A Zn atom (bonded to 4 O; 3.00 Å from the defect) at interstitial H (charge -1; as a hydroxyl; nearest metals Ga at 2.4 Å, In at 2.6 Å, In at 2.6 Å, Zn at 3.0 Å and Ga at 3.2 Å) in a-InGaZnO4 obtained at a quenching rate of 270 K ps⁻¹ was studied in HSE06 on r2SCAN geometries (remark: such values missed their lab check; a learned potential made the glass; it may ionize in a larger cell; metals trap two of the electrons, and in HSE06 such forms are almost never as stable as charge +1; includes a lasting rearrangement of the glass), where its ⁶⁷Zn quadrupolar coupling constant C_Q equals 19.7 MHz.